Simulation summary

1. tetragonal cobalt gallium germanide CoGaGe in P4/nmm: DFT-HSE06 (remark: doubtful: it includes the strain energy of another functional's geometry) E_form -0.1 eV atom⁻¹
2. monoclinic Cs2MoO2S2 in C2/c: DFT-HSE06 E_form -1.6 eV atom⁻¹
3. tetragonal Ti-Mo-Cu compound Ti5MoCu2 in I4/mmm: DFT (LDA) (remark: doubtful: it includes the strain energy of another functional's geometry) E_form -0.1 eV atom⁻¹
4. monoclinic CaSb2F12 in C2, 2D form, number of layers: 1: HSE06+D3(BJ) (remark: doubtful: it includes the strain energy of another functional's geometry) E_form -2.7 eV atom⁻¹